Simulation summary

Formula & System & Theory & Remark & log10 of the forward rate constant in s⁻¹ at 200 °C & log10 of the forward rate constant in s⁻¹ at 300 °C & log10 of the forward rate constant in s⁻¹ at 400 °C \\
\hline
the reaction Si2Cl6* → 2 SiCl3* on Si-terminated TaSi2(10-12) precovered with 2.6 N(CH3)2 per nm² & 1.53 nm² cell & harmonic transition-state theory on RPBE//rev-vdW-DF2 & a lower path, on which other bonds change too, may exist; only an estimate, as no saddle converged; may be too fast, as any rise to the separated fragments isn't counted; the reactant is unbound in this method, so this means little & -7.5 & -3.9 & -1.4 \\
reaction OH* → H* + O* on Si-terminated IrSi(011) (axes b < a < c) precovered with 15.3 Si per nm² & periodic surface cell of 1.57 square nanometres & harmonic transition-state theory on RPBE//rev-vdW-DF2 & the barrier may be too high, as the path starts above the reactants' lowest state; the surface itself rearranges; the layer is metastable & 1.0 & 2.9 & 4.3 \\